Calculated properties

Task: estimate the LC-ωPBE-D3(BJ)/SMD//B3LYP-D4 result for Si-Si bond cleavage in SiH2(OH)-SiH2F (a cluster model of silicon) by OH⁻ in aqueous solution (extra explicit waters: 3, etchant: 1 M, mechanism: associative) (remark: this method missed its lab check).
Answer: free energy of the pre-reaction complex with respect to the isolated reactants at 25 °C -7.3 kJ mol⁻¹, ΔG‡(TS1) vs. separated reactants (Si–O formation + H transfer, 25 °C) 37.8 kJ mol⁻¹, Gibbs energy change from the separated reactants to the first intermediate (adduct) at 25 °C -0.7 kJ mol⁻¹, relative Gibbs energy of TS2 (Si-Si cleavage, 25 °C, separated reactants = 0) 34.8 kJ mol⁻¹, ΔG of the second intermediate vs. separated reactants (bond broken, new group bound to the center, 25 °C) 5.4 kJ mol⁻¹ and free energy of the third activated complex (H transfer) relative to the sum of the individual reactant free energies at 25 °C 5.4 kJ mol⁻¹

Q: What does ωB97M-V/SMD//B3LYP-D4 give for the aqueous cleavage of the Ge-Ge bond of Ge(GeH3)2(OH)-GeH3 (a cluster model of germanium) by OH⁻ (3 further explicit waters, etchant at 1 mol/L, associative path) (remark: this method missed its lab check)?
A: The free energy of the pre-reaction complex with respect to the isolated reactants at 25 °C is 13.4 kJ mol⁻¹, the ΔG‡(TS1) vs. separated reactants (Ge–O formation + H transfer, 25 °C) is 33.2 kJ mol⁻¹, the Gibbs energy change from the separated reactants to the first intermediate (adduct) at 25 °C is 30.6 kJ mol⁻¹, the relative Gibbs energy of TS2 (Ge-Ge cleavage, 25 °C, separated reactants = 0) is 58.8 kJ mol⁻¹, the ΔG of the second intermediate vs. separated reactants (bond broken, new group bound to the center, 25 °C) is 50.4 kJ mol⁻¹ and the free energy of the third activated complex (H transfer) relative to the sum of the individual reactant free energies at 25 °C is 84.7 kJ mol⁻¹.

Q: What does r²SCAN-D4/SMD//B3LYP-D4 give for the Si-N cleavage reaction in the SiN_x wet etch by aqueous H3PO4 (model cluster SiF3-N(SiH3)2) (extra explicit waters: 3, etchant: 1 M, mechanism: associative) (remark: this method missed its lab check)?
A: The free energy of the pre-reaction complex with respect to the isolated reactants at 25 °C is 24.6 kJ mol⁻¹, the Gibbs free energy of the first transition state (Si-O bond formation) relative to the separated reactants at 25 °C is 26.2 kJ mol⁻¹, the Gibbs energy change from the separated reactants to the first intermediate (adduct) at 25 °C is 7.7 kJ mol⁻¹, the ΔG(separated reactants → TS2) at 25 °C (H transfer) is 32.6 kJ mol⁻¹, the Gibbs energy ΔG of the 2nd intermediate (addition complex) relative to the infinitely separated reactants at 25 °C is 12.4 kJ mol⁻¹ and the Gibbs free energy of TS3 (Si-N bond cleavage) relative to the separated reactants at 25 °C is 23.3 kJ mol⁻¹.

Q: What does LC-ωPBE-D3(BJ)/SMD//B3LYP-D4 give for the cleavage of the Si–Br bond in Si(SiH3)3–Br (a cluster model of halogen-etched silicon) by HF in aqueous solution (no further explicit waters, etchant at 1 mol/L, direct path with no adduct) (remark: this method missed its lab check)?
A: The free energy of the pre-reaction complex with respect to the isolated reactants at 25 °C is 24.7 kJ mol⁻¹, the free-energy barrier from the separated reactants for Si–F bond formation and Si–Br bond cleavage with hydrogen transfer at 25 °C is 164.6 kJ mol⁻¹ and the G_rel of the product complex (25 °C, reference: infinitely separated reactants) is 19.7 kJ mol⁻¹.

Task: estimate the ωB97M-V/C-PCM//B3LYP-D4 result for Ge–Si bond cleavage in GeH2(SiH3)-SiH3 (SiGe cluster model) by HF2⁻ and NH4⁺ in aqueous solution (with 3 extra waters treated explicitly, 1 mol L⁻¹ preassembled etchant, direct pathway involving no adduct) (remark: this method missed its lab check).
Answer: free energy of the pre-reaction complex with respect to the isolated reactants at 25 °C 37.1 kJ mol⁻¹, free-energy barrier from the separated reactants for Ge–F bond formation and Ge–Si bond cleavage with hydrogen transfer at 25 °C 171.2 kJ mol⁻¹ and G_rel of the product complex (25 °C, reference: infinitely separated reactants) 28.8 kJ mol⁻¹

Q: What does ωB97M-V/SMD//B3LYP-D4 give for the aqueous cleavage of the Si-O bond of Si(OSiH3)2(CH3)-OSiH3 (a cluster model of a low-k organosilicate) by water (helped by F⁻) (extra explicit waters: 3, etchant: 1 M, mechanism: associative) (remark: this method missed its lab check)?
A: The free energy of the pre-reaction complex with respect to the isolated reactants at 25 °C is 28.5 kJ mol⁻¹, the Gibbs free energy of the first transition state (Si-O bond formation) relative to the separated reactants at 25 °C is 69.7 kJ mol⁻¹, the ΔG(INT) vs. separated reactants (adduct, 25 °C) is 65.1 kJ mol⁻¹, the Gibbs energy of the Si–O cleavage/H-transfer transition state TS2 at 25 °C relative to the reactants at infinite separation is 103.4 kJ mol⁻¹ and the G_rel of the product complex (25 °C, reference: infinitely separated reactants) is 21.1 kJ mol⁻¹.

Task: estimate the r²SCAN-D4/SMD//B3LYP-D4 result for the aqueous cleavage of the Ge-Si bond of Ge(SiH3)F2-SiH3 (a cluster model of SiGe) by water (3 further explicit waters, in pure water, direct path with no adduct) (remark: this method missed its lab check).
Answer: free energy of the pre-reaction complex with respect to the isolated reactants at 25 °C 14.9 kJ mol⁻¹, G(TS1) − G(separated reactants) at 25 °C (forming Ge–O and breaking Ge–Si with H transfer) 149.7 kJ mol⁻¹, ΔG of the intermediate vs. separated reactants (bond broken, new group bound to the center, 25 °C) 143.2 kJ mol⁻¹, free energy at 25 °C of the second activated complex (2 hydrogen transfers) relative to the sum of the individual reactant free energies 143.5 kJ mol⁻¹ and G_rel of the product complex (25 °C, reference: infinitely separated reactants) -11.1 kJ mol⁻¹

Task: estimate the ωB97M-V/C-PCM//B3LYP-D4 result for the H3O⁺-assisted cleavage of the Si–N bond of Si(NHSiH3)2F-NHSiH3 (a Si3N4 model cluster) by HF in water (3 extra explicit H2O, [preassociated etchant] = 1 M, associative mechanism) (remark: this method missed its lab check).
Answer: free energy of the pre-reaction complex with respect to the isolated reactants at 25 °C 17.8 kJ mol⁻¹, Gibbs free energy of the first transition state (Si-F bond formation) relative to the separated reactants at 25 °C 28.7 kJ mol⁻¹, Gibbs energy change from the separated reactants to the first intermediate (adduct) at 25 °C -5.0 kJ mol⁻¹, Gibbs energy ΔG of the 2nd intermediate (addition complex) relative to the infinitely separated reactants at 25 °C -9.5 kJ mol⁻¹, ΔG(separated reactants → TS2) at 25 °C (H transfer) -10.7 kJ mol⁻¹ and relative Gibbs energy of intermediate 3 (adduct, 25 °C, separated reactants = 0) -29.5 kJ mol⁻¹

Q: What does ωB97M-V/SMD//B3LYP-D4 give for Ge-Si bond breaking by H2O, with assistance from H3PO4, in the water-solvated Ge(SiH3)(OH)2-SiH3 cluster model of SiGe (1 M etchant, +3 explicit H2O, direct reaction, no adduct formed) (remark: this method missed its lab check)?
A: The free energy of the pre-reaction complex with respect to the isolated reactants at 25 °C is 9.1 kJ mol⁻¹, the G(TS1) − G(separated reactants) at 25 °C (forming Ge–O and breaking Ge–Si with H transfer) is 174.6 kJ mol⁻¹, the ΔG of the intermediate vs. separated reactants (bond broken, new group bound to the center, 25 °C) is 165.1 kJ mol⁻¹, the ΔG(separated reactants → TS2) at 25 °C (H transfer) is 173.4 kJ mol⁻¹ and the G_rel of the product complex (25 °C, reference: infinitely separated reactants) is -5.0 kJ mol⁻¹.

Q: What does ωB97M-V/C-PCM//B3LYP-D4 give for the breaking of the silicon–oxygen bond of Si(OSiH3)2(OH)-OSiH3, a cluster mimicking SiO2, by the F⁻ anion with the NH4⁺ cation in water (3 extra explicit H2O, [preassociated etchant] = 1 M, associative mechanism) (remark: this method missed its lab check)?
A: The free energy of the pre-reaction complex with respect to the isolated reactants at 25 °C is 16.8 kJ mol⁻¹, the Gibbs free energy of the first transition state (Si-F bond formation) relative to the separated reactants at 25 °C is 42.1 kJ mol⁻¹, the ΔG(INT) vs. separated reactants (adduct, 25 °C) is 25.6 kJ mol⁻¹, the ΔG‡(TS2) with respect to the separated reactants for Si–O bond scission at 25 °C is 69.4 kJ mol⁻¹ and the G_rel of the product complex (25 °C, reference: infinitely separated reactants) is 25.9 kJ mol⁻¹.

Task: estimate the PBE0-D3(BJ)/SMD//B3LYP-D4 result for the aqueous cleavage of the Si-N bond of SiCl(OH)2-NHSiH3 (a cluster model of nitride with leftover Cl) by HF2⁻ (3 further explicit waters, etchant at 1 mol/L) (remark: this method missed its lab check).
Answer: free energy of the pre-reaction complex with respect to the isolated reactants at 25 °C 4.0 kJ mol⁻¹ and G_rel of the product complex (25 °C, reference: infinitely separated reactants) -42.8 kJ mol⁻¹

Q: What does LC-ωPBE-D3(BJ)/SMD//B3LYP-D4 give for the aqueous cleavage of the Si-H bond of Si(SiH3)(CH3)(OH)-H (a cluster model of silicon with carbon) by HF (extra explicit waters: 3, etchant: 1 M, mechanism: associative) (remark: this method missed its lab check)?
A: The free energy of the pre-reaction complex with respect to the isolated reactants at 25 °C is 20.8 kJ mol⁻¹, the ΔG(INT) vs. separated reactants (adduct, 25 °C) is 69.4 kJ mol⁻¹, the free energy of the second transition state (Si–H bond breaking and hydrogen transfer) with respect to the isolated reactants at 25 °C is 74.5 kJ mol⁻¹ and the G_rel of the product complex (25 °C, reference: infinitely separated reactants) is -74.6 kJ mol⁻¹.

Q: What does LC-ωPBE-D3(BJ)/SMD//B3LYP-D4 give for the aqueous oxidation of the Si-C bond of Si(OSiH3)3-CH3 (a cluster model of a low-k organosilicate) by H2O2 with F⁻ (3 extra waters included explicitly, relative to the preassociated etchant at 1 M, multistep oxidation path) (remark: this method missed its lab check)?
A: The free energy of the pre-reaction complex with respect to the isolated reactants at 25 °C is 28.2 kJ mol⁻¹, the ΔG‡(TS1) vs. separated reactants (Si–O formation + H transfer, 25 °C) is 79.2 kJ mol⁻¹, the ΔG(INT) vs. separated reactants (adduct, 25 °C) is 73.9 kJ mol⁻¹, the Gibbs energy of the second transition state relative to the separated reactants (C-O forms, Si-C breaks, O-O breaks and H transfer, 25 °C) is 178.8 kJ/mol and the G_rel of the product complex (25 °C, reference: infinitely separated reactants) is -307.9 kJ mol⁻¹.

Q: What does ωB97M-V/SMD//B3LYP-D4 give for the aqueous cleavage of the Hf-O bond of Hf(OH)3-OY(OH)2(H2O) (a cluster model of doped or mixed HfO2) by water (3 further explicit waters, in pure water, hydrolysis) (remark: this method missed its lab check; includes the metal's uptake of water; the metal may hold too few waters; forms with a further bridge, which can be much lower, were left out)?
A: The free energy of the pre-reaction complex with respect to the isolated reactants at 25 °C is -110.6 kJ mol⁻¹, the Gibbs energy of the activated complex for hafnium–oxygen bond rupture minus that of the isolated reactants at 25 °C is -48.9 kJ mol⁻¹ and the G_rel of the product complex (25 °C, reference: infinitely separated reactants) is -52.9 kJ mol⁻¹.

Task: estimate the LC-ωPBE-D3(BJ)/SMD//B3LYP-D4 result for the aqueous cleavage of the Sn-O bond of Sn(OH)3-OGa(OH)2(H2O) (a cluster model of an oxide of In, Ga, Zn or Sn, such as IGZO or ITO) by H3PO4 (3 further explicit waters, etchant at 1 mol/L, a path on which the metal first binds the new group) (remark: this method missed its lab check; includes the metal's uptake of water; the metal may hold too few waters; forms with a further bridge, which can be much lower, were left out).
Answer: free energy of the pre-reaction complex with respect to the isolated reactants at 25 °C -36.8 kJ mol⁻¹, Gibbs free energy of the first transition state (Sn-O bond formation) relative to the separated reactants at 25 °C -27.8 kJ mol⁻¹, relative Gibbs energy of intermediate 1 (bond intact, new group other than H2O on the metal center, 25 °C, separated reactants = 0) -50.2 kJ mol⁻¹, free energy at 25 °C of the second activated complex (2 hydrogen transfers) relative to the sum of the individual reactant free energies -50.3 kJ mol⁻¹, ΔG(separated reactants → Int2) at 25 °C, with the bond still intact and a new ligand other than water on the metal -96.8 kJ mol⁻¹ and Gibbs energy ΔG of transition state 3 (tin–oxygen bond formation) at 25 °C with respect to the reactants at infinite separation -68.8 kJ mol⁻¹

Task: estimate the LC-ωPBE-D3(BJ)/SMD//B3LYP-D4 result for the rupture of the Si–N linkage upon HF2⁻ attack on Si(NH2)(OH)2–N(SiH3)2 (a molecular model of silicon nitride) in aqueous media (extra explicit waters: 3, etchant: 1 M, mechanism: associative) (remark: this method missed its lab check).
Answer: free energy of the pre-reaction complex with respect to the isolated reactants at 25 °C 8.7 kJ mol⁻¹, Gibbs free energy of the first transition state (Si-F bond formation) relative to the separated reactants at 25 °C 40.6 kJ mol⁻¹, Gibbs energy change from the separated reactants to the first intermediate (adduct) at 25 °C -5.4 kJ mol⁻¹, free energy of the second transition state (formation of the Si–F bond) relative to the isolated reactants at 25 °C 22.8 kJ mol⁻¹, Gibbs energy ΔG of the 2nd intermediate (addition complex) relative to the infinitely separated reactants at 25 °C -15.7 kJ mol⁻¹ and relative Gibbs energy of intermediate 3 (adduct, 25 °C, separated reactants = 0) 39.7 kJ mol⁻¹

Q: What does PBE0-D3(BJ)/SMD//B3LYP-D4 give for Si-O hydrolysis aided by F⁻ (aqueous, SiO2 modeled as the cluster SiF3-OSi(OH)3) (extra explicit waters: 3, etchant: 1 M, mechanism: associative) (remark: this method missed its lab check)?
A: The free energy of the pre-reaction complex with respect to the isolated reactants at 25 °C is -1.0 kJ mol⁻¹, the Gibbs free energy of the first transition state (Si-O bond formation and 2 H transfers) relative to the separated reactants at 25 °C is 24.4 kJ mol⁻¹, the ΔG(INT) vs. separated reactants (adduct, 25 °C) is -29.4 kJ mol⁻¹ and the G_rel of the product complex (25 °C, reference: infinitely separated reactants) is -21.0 kJ mol⁻¹.

Task: estimate the r²SCAN-D4/SMD//B3LYP-D4 result for HF-induced Si–O bond scission in Si(CH3)(OH)2–OSiH3 (low-k OSG cluster model) in water (extra explicit waters: 3, etchant: 1 M, mechanism: associative) (remark: this method missed its lab check).
Answer: free energy of the pre-reaction complex with respect to the isolated reactants at 25 °C 8.6 kJ mol⁻¹, ΔG‡(TS1) vs. separated reactants (Si–F formation + H transfer, 25 °C) 64.2 kJ mol⁻¹, Gibbs energy change from the separated reactants to the first intermediate (adduct) at 25 °C 55.6 kJ mol⁻¹, Gibbs energy ΔG of the 2nd intermediate (addition complex) relative to the infinitely separated reactants at 25 °C 46.2 kJ mol⁻¹ and G_rel of the product complex (25 °C, reference: infinitely separated reactants) 4.6 kJ mol⁻¹

Q: What does ωB97M-V/C-PCM//B3LYP-D4 give for the aqueous cleavage of the Si-O bond of Si(OSiH3)(OH)F-OSiH3 (a cluster model of SiO2) by water (helped by H3PO4) (3 further explicit waters, etchant at 1 mol/L, associative path) (remark: this method missed its lab check)?
A: The free energy of the pre-reaction complex with respect to the isolated reactants at 25 °C is 23.7 kJ mol⁻¹, the Gibbs free energy of the first transition state (Si-O bond formation) relative to the separated reactants at 25 °C is 70.5 kJ mol⁻¹, the Gibbs energy change from the separated reactants to the first intermediate (adduct) at 25 °C is 42.6 kJ mol⁻¹, the ΔG(separated reactants → TS2) at 25 °C (H transfer) is 65.7 kJ mol⁻¹, the Gibbs energy ΔG of the 2nd intermediate (addition complex) relative to the infinitely separated reactants at 25 °C is 55.4 kJ mol⁻¹ and the relative Gibbs energy of intermediate 3 (adduct, 25 °C, separated reactants = 0) is 66.0 kJ mol⁻¹.

Q: What does r²SCAN-D4/SMD//B3LYP-D4 give for the rupture of the Si–N linkage upon H2PO4⁻ attack on Si(NHSiH3)3–NH2 (a molecular model of silicon nitride) in aqueous media (extra explicit waters: 3, etchant: 1 M, mechanism: associative) (remark: this method missed its lab check)?
A: The free energy of the pre-reaction complex with respect to the isolated reactants at 25 °C is 7.3 kJ mol⁻¹, the Gibbs free energy of the first transition state (Si-O bond formation) relative to the separated reactants at 25 °C is 33.7 kJ mol⁻¹, the ΔG(INT) vs. separated reactants (adduct, 25 °C) is -13.2 kJ mol⁻¹, the ΔG‡(TS2) with respect to the separated reactants for Si–N bond scission at 25 °C is -8.8 kJ mol⁻¹ and the G_rel of the product complex (25 °C, reference: infinitely separated reactants) is -62.9 kJ mol⁻¹.

Q: What does r²SCAN-D4/SMD//B3LYP-D4 give for the cleavage of the Ge–Te bond by HCl in water for the GeH2(OH)-TeGeH3 cluster model of GeTe (with 3 extra waters treated explicitly, 1 mol L⁻¹ preassembled etchant, direct pathway involving no adduct) (remark: this method missed its lab check)?
A: The free energy of the pre-reaction complex with respect to the isolated reactants at 25 °C is 13.8 kJ mol⁻¹, the relative free energy of the TS (Ge-Cl formation and Ge-Te cleavage, separated reactants = 0, 25 °C) is 56.8 kJ mol⁻¹ and the G_rel of the product complex (25 °C, reference: infinitely separated reactants) is 42.6 kJ mol⁻¹.

Task: estimate the LC-ωPBE-D3(BJ)/SMD//B3LYP-D4 result for the aqueous cleavage of the Ge-Si bond of Ge(SiH3)3-SiH3 (a cluster model of SiGe) by water (3 further explicit waters, in pure water, direct path with no adduct) (remark: this method missed its lab check).
Answer: free energy of the pre-reaction complex with respect to the isolated reactants at 25 °C 23.9 kJ mol⁻¹, free-energy barrier from the separated reactants for Ge–O bond formation and Ge–Si bond cleavage with hydrogen transfer at 25 °C 224.2 kJ mol⁻¹ and G_rel of the product complex (25 °C, reference: infinitely separated reactants) 47.9 kJ mol⁻¹

Task: estimate the LC-ωPBE-D3(BJ)/SMD//B3LYP-D4 result for the aqueous cleavage of the B-O bond of [B(OH)3-OSiH3]⁻ (a cluster model of borosilicate glass) by H3PO4 (3 more waters included explicitly, 1 mol dm⁻³ etchant, proceeds dissociatively) (remark: this method missed its lab check).
Answer: free energy of the pre-reaction complex with respect to the isolated reactants at 25 °C -12.1 kJ mol⁻¹, Gibbs energy of the first transition state relative to the separated reactants (B-O breaks, 25 °C) 8.3 kJ/mol, ΔG(separated reactants → intermediate) for bond cleavage without replacement at 25 °C -33.3 kJ mol⁻¹, free energy of the second transition state (formation of the B–O bond) relative to the isolated reactants at 25 °C 5.3 kJ mol⁻¹ and G_rel of the product complex (25 °C, reference: infinitely separated reactants) -7.4 kJ mol⁻¹

Task: estimate the ωB97M-V/C-PCM//B3LYP-D4 result for the cleavage of the In–P bond by HF in water for the InCl2(H2O)-PH2 cluster model of InP (plus 3 explicit H2O, etchant conc. 1 M, route beginning with attachment of the incoming group to the metal) (remark: this method missed its lab check; includes the metal's uptake of water; the metal may hold too few waters).
Answer: free energy of the pre-reaction complex with respect to the isolated reactants at 25 °C 7.7 kJ mol⁻¹, ΔG‡(TS1) vs. separated reactants (In–F formation + H transfer, 25 °C) 28.5 kJ mol⁻¹, relative Gibbs energy of intermediate 1 (bond intact, new group other than H2O on the metal center, 25 °C, separated reactants = 0) 14.9 kJ mol⁻¹, ΔG(separated reactants → TS2) at 25 °C (H transfer) 65.5 kJ mol⁻¹, ΔG(separated reactants → Int2) at 25 °C, with the bond still intact and a new ligand other than water on the metal -14.7 kJ mol⁻¹ and Gibbs free energy of TS3 (In-P bond cleavage) relative to the separated reactants at 25 °C 7.0 kJ mol⁻¹